With r2SCAN+rVV10, we obtain for TbGeBi (space group Cmcm) a V/N of 25 Å³/atom.

With DFT-r2SCAN, we obtain for Mn₃Al₂B₂ (space group #65) an incompressibility of 118 GPa.

With DFT-r2SCAN, we obtain for CaScO2Cl (space group C2/m) a formation energy from the elements of -3.4 eV/atom.

Calculations on Pd₃HgPbSe₂ (space group #166) with DFT-r2SCAN yield a crystallographic density Dx of 9.92 g/cm³, a ΔE vs. competing phases of 1 meV per atom, a cohesive energy (E_coh) of 3.34 eV/atom and a density of states at the Fermi energy of 0.38 per eV per atom.

With DFT-r2SCAN, we obtain for a (112̄0)-oriented surface of Zr₆O (space group #162) an E_vac − EF of 3.6 eV.

Calculations on BaO₂·8H₂O (space group #15) with DFT-r2SCAN yield a formation energy from the elements of -1.2 eV/atom. In experiments on BaO2(H2O)8 (phase not stated), the formation enthalpy is -3010 kJ/mol (298.15 K).

With DFT-r2SCAN, we obtain for (C₆H₁₃N₂)(H₂AsO₄)·H₂O (space group #2) an ion-clamped dielectric constant (r²SCAN) of 2.51.

Calculations on the (010) surface of ZnSnN2 (space group Pmc21) with DFT-r2SCAN yield a γ_surf of 1.0 J/m2.

With DFT-r2SCAN, we obtain for a (123̄1)-oriented surface of Ce₂Co₁₂P₇ (space group #174) a γ_surf of 1.7 J/m2.

With DFT-r2SCAN, we obtain for NaSr₂Ta₃O₉ (space group #164) a V/N of 13 Å³/atom.

With a fit to the RPA's screening (on r2SCAN's bands), we obtain for GeSb2Te4 (space group R3m) a screening parameter μ of 1.17 Å⁻¹.

With DFT-r2SCAN, we obtain for Cs₂FeO₄ (space group #62) (remark: the magnetic order is undecided) a magnetization M of 0.0 μ_B/atom.

With DFT-r2SCAN, we obtain for a (101̄0)-oriented surface of LaNi₄Cu (space group #187) a r²SCAN ΔE_ads(O) of -2.15 eV, a r²SCAN ΔE_ads(C) of 1.42 eV and a difference in adsorption energies (C minus O) at the r²SCAN level of 3.577 eV.

Calculations on SrFeSbO₅ (space group #2) with DFT-r2SCAN yield a V/N of 14 Å³/atom.

Calculations on La₂Ni₃Ga₅ (space group #72) with DFT-r2SCAN yield a formation energy from the elements of -0.6 eV/atom.

Calculations on a (101)-oriented surface of BaPd₅As₂ (space group #71) with RPBE yield an E_vac − EF of 4.0 eV.